First-principles data

Compound; Space group; System; Method; Remark; Result
Ni₃AgCu₂Sn₂; P-4m2; Zn substitutional on Ag, substitution level 1/4; DFT (PBEsol); -; energy of substitution -0.28 eV
Sc₄SbS₃; P6₃/mmc; Pb substitutional on Sb, substitution level 1/6; DFT (r2SCAN); -; energy of substitution 1.34 eV
V₂W₃N₅; Cm; neutral N-site vacancy (site 4 of 5), supercell of 30 atoms; DFT (PBEsol); -; near-Fermi-level density of states (DOS, window half-width ≈ 0.4 eV) 0.425 states/eV per atom
pseudobrookite-type magnesium dititanate; -; Zn substitutional on Ti, substitution level 1/12; DSH; -; "calculated HOMO-LUMO gap 1.746 eV; net magnetic moment of the simulation cell (spin only) 2 μB; max. atomic spin moment ms 0.727 μB"
BaSr₁₅; P4/mmm; neutral Sr-site vacancy (site 1 of 7), Sr-rich limit, 32-atom supercell; SG4; doubtful: it includes the strain energy of another functional's geometry; formation energy 1.15 eV
ZnInSn; F-43m; -; DFT (r2SCAN); -; near-Fermi-level density of states (DOS, window half-width ≈ 0.4 eV) 0.414 states/eV per atom
Pd2Si; P4/nmm; neutral Pd vacancy (9-fold site), 24-atom cell; DFT (r2SCAN); -; near-Fermi-level density of states (DOS, window half-width ≈ 0.4 eV) 0.203 states/eV per atom
Zn₆InGa₈; R-3; -; DFT (LDA); doubtful; near-Fermi-level density of states (DOS, window half-width ≈ 0.4 eV) 0.354 states/eV per atom